Calculated properties

| Compound | System | Theory | Remark | Result |
|---|---|---|---|---|
| O interstitial near the o-Hf0.5Zr0.5O2(100)/a-SiO2 interface | 0.4 Å into the orthorhombic Hf0.5Zr0.5O2 from interface 2, bonded to 1 Hf + 1 Si + 1 Zr at charge +2, bonded to 1 Hf + 1 Si + 1 Zr at charge -2 | r2SCAN | one site in one model; the defect moves or rebonds away from this site; the same calculation in HSE06 missed its lab check | transition level above valence band of orthorhombic Hf0.5Zr0.5O2 (+1/0) 0.70 eV; transition level above valence band of orthorhombic Hf0.5Zr0.5O2 (0/-2) 1.63 eV |
| O-vacancy defect near the Hf0.5Zr0.5O2(100) (orthorhombic)/Al2O3 (amorphous) interface | 2.1 Å into orthorhombic Hf0.5Zr0.5O2 from interface 2, site bonded to 1 Hf + 2 Zr | HISS | one site in one model; a metastable level in HSE06; the same calculation in HSE06 missed its lab check | transition level above valence band of orthorhombic Hf0.5Zr0.5O2 (0/-1) 5.91 eV; transition level above valence band of orthorhombic Hf0.5Zr0.5O2 (-1/-2) 5.81 eV |